Simulation summary

formula, case, method, "C 1s BE (vs. E_vac of the adsorbate-free surface, one-point calibration to experiment) [eV]"
pristine p(2×2)-reconstructed Si(100) with buckled dimers, "C atom (bonded to H and 2 C; one of 3 alike) of intact adsorbed phenol, coverage 0.85 per nm²", HSE06 ΔSCF on r2SCAN+rVV10 geometries, 289.17